First-principles data

dimerized Ge(100) (2×1) with a single Cl chemisorbed on every dimer atom, recoil ejection of GeCl from the surface, GeCl fragment given one common velocity, bound to the surface by 3 Ge-Ge bonds with its Ge 2.03 Å lower than the top atom of the slab, 50° off the outward normal along a random unobstructed azimuth, 1.28 nm² lateral cell, 0 K
functional: DFT-r2SCAN
remark: this method missed its lab check on differences between elements' cohesive energies
rigid separation energy of neutral GeCl from the surface (no atoms relaxed): 4.82 eV

fluorinated monoclinic HfO<sub>2</sub>(001) with 7.6 bridging F per nm², then modified by replacing O with 2 F at 5.7 per nm², recoil ejection of F from the surface, fluorine at a depth of 2.37 Å from the slab's highest atom, attached through 3 F–Hf bonds, recoiling perpendicularly outward, 0 K, 1.06 nm² cell
functional: PBEsol on r2SCAN geometries
remark: not checked against measurements
energy to remove a neutral F atom to infinity without relaxation: 7.50 eV

initially bare Cu(111), then modified (added H: 6.1 per nm²), recoil ejection of Cu from the surface, kick along the outward normal to the Cu atom, which has 9 Cu-Cu and 2 Cu-H bonds to the surface and lies 0.94 Å below the highest atom, 0.66 nm² cell at 0 K
functional: RPBE on r2SCAN geometries
remark: the same calculation in r2SCAN missed its lab check on differences between elements' cohesive energies
energy to remove a neutral Cu atom to infinity without relaxation: 3.85 eV

fluorinated α-Al<sub>2</sub>O<sub>3</sub>(0001) slab with 15.3 nm⁻² bridging F, recoil ejection of F from the surface, θ = 50° from the outward normal, φ random over open azimuths, highest atom F with 2 F-Al surface bonds, 1.37 nm² cell, T = 0 K
functional: PBEsol on r2SCAN geometries
remark: not checked against measurements
energy to remove a neutral F atom to infinity without relaxation: 7.97 eV